First-principles data

ScVP [Pnma, No. 62]; r2SCAN; E_form -1.17 eV/atom